First-principles data

amorphous In-Ga-O with In:Ga = 3:1, In atom (bonded to 5 O and 1 H; to 6 O without the defect; 2.36 Å from the defect) (the higher in shift of 2 such) at an O vacancy holding two H (charge +2; as one H on metal and a hydroxyl; the missing O was bonded to 2 In and 2 Ga; nearest metals Ga at 1.8 Å, In at 2.4 Å, Ga at 2.4 Å, In at 2.4 Å and Ga at 3.4 Å)
functional: r²SCAN
remark: not checked against measurements; a learned potential made the glass; without the cell's charged background, about 0.2 eV higher per unit of positive charge; with the core hole its sign may differ
initial-state In 1s core-level binding energy shift relative to the In average in the defect-free film: 0.23 eV
initial-state In 1s core-level shift (CLS) from the same atom's binding energy in the pristine structure: 0.31 eV

a-In–Ga–Zn–O with cation ratio In:Ga:Zn = 2:1:2, In atom (bonded to 6 O; 3.58 Å from the defect) at interstitial H (charge -1; as H on metal; nearest metals Zn at 1.7 Å, Ga at 2.0 Å, Zn at 2.0 Å, Ga at 3.1 Å and Zn at 3.2 Å)
functional: r²SCAN
remark: not checked against measurements; a learned potential made the glass; usually not the lowest form at this charge; without the cell's charged background, about 0.2 eV higher per unit of positive charge; with the core hole its sign may differ
initial-state In 1s core-level binding energy shift relative to the In average in the defect-free film: -0.25 eV
initial-state In 1s core-level shift (CLS) from the same atom's binding energy in the pristine structure: 0.32 eV